Simulation summary

According to LAK, the (11-20) facet of RbAsF6 (rubidium hexafluoroarsenate(V)) in R-3 (film thickness 7.6 Å) has an E_vac − E_CBM of 3.25 eV.
According to PW91, a neutral tin-on-silicon antisite (site 1 of 5) in Sn2Ge5Si5 in P1 (36 atoms per supercell) has a calculated widest band gap in the vicinity of the Fermi level of 0.213 eV and a calculated HOMO-LUMO gap of 0.213 eV.